| formula | space group | case | method | result |
|---|---|---|---|---|
| HfW2Fe9 | R-3m | neutral W vacancy, 36-atom cell | mBEEF | DOS near EF (about ±0.4 eV) 0.774 states/eV per atom; spin polarization ratio near the Fermi energy -6.86 %; net spin magnetisation per cell 58.2 Bohr magnetons; max. atomic spin moment ms 2.495 Bohr magnetons |
| WMo3S4Te4 | No. 25 | neutral Mo monovacancy (V_Mo) (next to 2 S), supercell size: 24 atoms | DFT-HSE06 | calculated HOMO-LUMO gap 0.000 eV |